Compound; Space group; measured; Functional; Result
chalcopyrite CdGeP2; I-42d; electronic permittivity 9.85 (chalcopyrite); r²SCAN; clamped-ion permittivity ε_∞ computed with the r2SCAN functional 10.80
ZrCuGe₂(101) slab; P4/nmm, tetragonal; -; r²SCAN; E_surf 1.66 J m-2